Compound  Case  Functional  Remark  Optical permittivity along a  Optical permittivity along b  Optical permittivity along c
rutile TiO2 supercell (16 formula units) with 1 Al substituting for Ti and 1 Cl for O  lowest-energy config. found, stress = 0, SG Cm, ideal rutile axes, a ≤ b  DFT-PBEsol  the same calculation in PBEsol on the r2SCAN+rVV10 structure missed its lab check; the rutile cell can't hold a distortion that may lower it  6.58  6.58  8.10
anatase TiO2:Lu,Ta (1 Lu and 1 Ta at Ti sites, 8-formula-unit cell)  lowest-energy config. found, stress = 0, SG P-4, ideal anatase axes, a ≤ b  DFT (LDA)  the same calculation in PBEsol on the r2SCAN+rVV10 structure missed its lab check  6.27  6.27  5.61
a (110) superlattice of perovskite SrTiO3 and BaZrO3  1 and 1 cation planes in turn, stress-free, space group Fmm2, pseudocubic axes a ≤ b  DFT-PBEsol  the same calculation in PBEsol on the r2SCAN+rVV10 structure missed its lab check  5.32  5.32  4.93
oxygen-deficient Al-doped rutile TiO2 (2 Ti-site Al and 1 O vacancy in 16 f.u.)  lowest-energy arrangement considered, +1% biaxial epitaxial strain, (110) film, space group Cm, No. 8, ideal rutile axes ordered a ≤ b  DFT-PBEsol  the same calculation in PBEsol on the r2SCAN+rVV10 structure missed its lab check; the rutile cell can't hold a distortion that may lower it; for one orientation of the dopants  6.14  6.14  7.42
perovskite (SrTiO3)_4 cell with Ga occupying 1 and Nb occupying 1 of the Ti positions  most favorable arrangement found, cell and ions relaxed, space group P4, referred to pseudo-cubic axes a ≤ b ≤ c  DFT-PBEsol  the same calculation in PBEsol on the r2SCAN+rVV10 structure missed its lab check  5.52  5.52  5.50
perovskite SrHfO3 supercell of 8 formula units with 1 Sr vacancy and 1 O vacancy  min-energy config. found, stress = 0, SG Pm, axes a_pc ≤ b_pc ≤ c_pc  DFT (LDA)  the same calculation in PBEsol on the r2SCAN+rVV10 structure missed its lab check  4.33  4.37  4.23
a (100) superlattice of rutile TiO2 and GeO2  1 and 3 cation planes in turn, stress-free, space group P2/m, the ideal rutile cell's axes  PBEsol on r²SCAN+rVV10 geometries  this method missed its lab check  4.89  4.88  5.69
Be-substituted rocksalt MgO (1 Be_Mg per 16-f.u. cell)  R3m phase, (001) film, biaxial strain of 0%, a ≤ b in pseudocubic notation  DFT (LDA)  the same calculation in PBEsol on the r2SCAN+rVV10 structure missed its lab check  3.13  3.13  3.13
perovskite (SrTiO3)_4 cell with Y occupying 1 and Ta occupying 1 of the Ti positions  most favorable arrangement found, cell and ions relaxed, space group P1, referred to pseudo-cubic axes a ≤ b ≤ c  PBEsol on r²SCAN+rVV10 geometries  this method missed its lab check  5.06  4.91  4.92
BaZrO3 with the perovskite structure  (111)-oriented film under -2% biaxial strain, space group P-1, pseudocubic setting with a ≤ b ≤ c  PBEsol on r²SCAN+rVV10 geometries  this method missed its lab check; its symmetry isn't settled  4.94  4.96  4.96
perovskite SrTiO3 with 4 Ca for Sr in 8 formula units  one quasi-random cell, (001) film at -3% biaxial strain, space group P42mc, pseudocubic axes a ≤ b  PBEsol on r²SCAN+rVV10 geometries  this method missed its lab check; for one orientation of the dopants  5.75  5.75  4.99
anatase TiO2 with 2 Sc for Ti and 2 Ta for Ti in 8 formula units  lowest arrangement found, stress-free, space group P-1, the ideal anatase cell's axes a ≤ b  PBEsol on r²SCAN+rVV10 geometries  this method missed its lab check  5.61  5.73  5.22